1. Al5InP4As2 (space group Cm, monoclinic): LAK (remark: doubtful) electron effective mass m* 0.35 mₑ